Computed values

compound; symmetry; functional; remark; electron effective mass [m_e]
VAsO5 (vanadium(V) oxide arsenate); #31; PBE+D3(BJ); doubtful; 5.23
MgCdZn2O4; Amm2; PBE+D3(BJ); -; 0.19
Hf3ZrS4Se4; Pm; PBE+D3(BJ); -; 0.44
Bi4ClI3S4; #6; GLLB-SC; -; 0.46
GeO12Si4Sn; #5; PBEsol; -; 0.62
Ge4S2TeSe; Pm; optB86b-vdW; doubtful; 0.24
Cd2HgTe4Zn; #8; PBEsol; -; 0.03
YInN2; P3m1; PBE; -; 0.14
GeSeSn2Te2; #156; PBEsol; -; 0.36
SnGeSi2O8; C2; r2SCAN; -; 0.59
Mg2CdCl6; P-31m; PBEsol+D3(BJ); -; 0.43
Cs2Ag2I3Cl3; Fmm2; PBE; doubtful: the gap is so narrow that the bands may be inverted; 0.26